Simulation summary

When a gallium-on-carbon substitution in 4H-SiC (4H polytype, hexagonal (h) C site, charge -1, no free-carrier scattering, 1e20 defects/cm³) is calculated with HSE06 (partly with r2SCAN force constants) + T-matrix and Boltzmann transport (remark: the same calculation in r2SCAN missed its lab check on dopants that give free carriers; the defect's scattering is probably a little low), the ⟨τ_ph-def⁻¹⟩ at 2 THz is 0.62 ns⁻¹, the ⟨τ_ph-def⁻¹⟩ at 3 THz is 5.2 ns⁻¹, the ⟨τ_ph-def⁻¹⟩ at 4 THz is 50 ns⁻¹, the ⟨τ_ph-def⁻¹⟩ at 6 THz is 150 ns⁻¹, the ⟨τ_ph-def⁻¹⟩ at 8 THz is 120 ns⁻¹ and the ⟨τ_ph-def⁻¹⟩ at 12 THz is 120 ns⁻¹.